amorphous HfO2 with 6.7 OH/nm², band of the Hf-Cl stretch of Cl bonded to Hf (the lower in wavenumber of 2 such; one mode per cell) at the reacting site after the step O-HfCl3* + H2O → O-HfCl2(OH)* + HCl (earlier: HfCl4 binds at O-H and loses Cl as HCl), 1.2 nm² surface cell / rev-vdW-DF2 (remark: not checked against measurements; one small patch, and a learned potential made the glass; the product may have lower forms; less sure, as it couples to atoms that were held) / surface-normal component of the infrared intensity per cell: 4.6 km/mol
wurtzite AlN (P63mc), Mg-Mg pair (Mg_Al–Mg_Al), charge 0, spin 1, about Cs symmetry, nucleus: Al with 4 N at 1.87 to 1.91 Å, 4.43 Å from the atom with the most spin, mean of 2 alike / HSE / ²⁷Al quadrupolar coupling constant: 5.50 MHz / asymmetry parameter of the electric-field-gradient (EFG) tensor: 0.49 / N↑ − N↓ in the atom's Voronoi cell: -0.004 electrons / spin-up minus spin-down s occupation in the atom's PAW sphere: -0.003 electrons / local p-channel spin population (PAW-sphere projection): -0.004 electrons / d-orbital spin population in the atom's PAW sphere: 0.003 electrons
the reaction SiHCl3* → SiHCl2* + Cl* on Si-terminated NiSi2(111) precovered with 7.8 CO per nm², 1.15 nm² cell / RPBE//rev-vdW-DF2 (remark: the surface itself rearranges; the layer rearranges into a lower form than its reference; the layer has a lower arrangement that the search missed; counts from the reactant's rearranged layer; the top may be too high, as its layer is in a higher form than the reactant's; the layer is metastable; the barrier may be too low, as DFT didn't follow the whole path; the reactant is unbound in this method, so this means little) / forward barrier Ea,fwd, referenced to the adsorbed reactant: 1.01 eV
amorphous indium gallium zinc oxide with an atomic ratio of In:Ga:Zn = 4:1:1, In atom (bonded to 5 O; 3.99 Å from the defect) at an O vacancy with one H 3.6 Å away (charge -1; as H on metal; the missing O was bonded to 2 In, 1 Ga and 1 Zn; the metals nearest to the vacant site are Zn at 1.8 Å, In at 1.8 Å, Zn at 2.5 Å, In at 2.7 Å and In at 3.5 Å) / r²SCAN (remark: such values missed their lab check, which had only other elements; a learned potential made the glass; it may ionize in a larger cell; metals trap two of the electrons, and in HSE06 such forms are almost never as stable as charge +1) / ¹¹⁵In NQCC (C_Q): -258 MHz / EFG tensor asymmetry: 0.86